{"compound": "aluminum nitride", "system": "beryllium-scandium pair (Be_Al–Sc_Al), charge 0, spin 1/2, about C1 symmetry, nucleus: Al with 4 N at 1.87 to 1.90 Å, 1.88 Å from the atom with the most spin, the lower in isotropic coupling's size of 2 such", "method": "DD-PBE0 on HSE06 geometries", "quadrupole coupling eQVzz/h of ²⁷Al [MHz]": 5.03, "net spin on the atom (in its Voronoi cell) [electrons]": -0.001}
{"compound": "corundum (aluminum oxide)", "system": "gold incorporated on the aluminum sublattice, charge 0, spin 1, about C3 symmetry, nucleus: Al with 6 O at 1.84 to 1.97 Å, 2.85 Å from the atom with the most spin, mean of 3 alike", "method": "hybrid DFT (HSE06)", "quadrupole coupling eQVzz/h of ²⁷Al [MHz]": -2.05, "field-gradient asymmetry η": 0.26, "net spin on the atom (in its Voronoi cell) [electrons]": -0.004, "net s spin on the atom (in its PAW sphere) [electrons]": -0.001, "net p spin on the atom (in its PAW sphere) [electrons]": -0.002, "net d spin on the atom (in its PAW sphere) [electrons]": -0.001}